DFT results

diamond cubic Si [Fd3̄m, #227], nearest-neighbor Cᵢ–Hᵢ pair, charge 0, spin 1/2, about C1 symmetry, nucleus: Si with 4 Si at 2.33 to 2.36 Å, 3.69 Å from the atom with the most spin; r²SCAN on HSE06 geometries (remark: the isotropic part lacks core polarization); Si-29 contact hyperfine constant -26.1 MHz; silicon-29 dipolar hyperfine coupling constant (A∥ − A_iso)/2 -3.15 MHz
4H-SiC, Ti_Si, 4H polytype, charge -1, spin 1/2, on the quasi-cubic site of Si, about C1 symmetry, nucleus: Si with 4 C at 1.83 to 1.90 Å, 3.15 Å from the atom with the most spin; PBEsol on HSE06 geometries (remark: not fully relaxed; sensitive to the k-mesh; the isotropic part lacks core polarization); Si-29 contact hyperfine constant -20.8 MHz; silicon-29 dipolar hyperfine coupling constant (A∥ − A_iso)/2 -0.90 MHz
beta-Si₃N₄ [P6₃/m, #176], nearest-neighbor P_Si–Hᵢ pair, charge +1, spin 1/2, about C1 symmetry, nucleus: Si with 4 N at 1.72 to 1.78 Å, 2.7 Å from the atom with the most spin, mean of 2 alike; HSE06 (remark: this charge is never the stable one; the isotropic part lacks core polarization); Si-29 contact hyperfine constant -2.62 MHz; silicon-29 dipolar hyperfine coupling constant (A∥ − A_iso)/2 -0.48 MHz
quartz (SiO₂) [P3₂21, #154], vanadium substitutional on silicon, charge 0, spin 1/2, about C2 symmetry, nucleus: Si with 4 O at 1.61 to 1.62 Å, 3.14 Å from the atom with the most spin, mean of 2 alike; PBEsol on HSE06 geometries (remark: the isotropic part lacks core polarization); Si-29 contact hyperfine constant -20.4 MHz; silicon-29 dipolar hyperfine coupling constant (A∥ − A_iso)/2 -1.44 MHz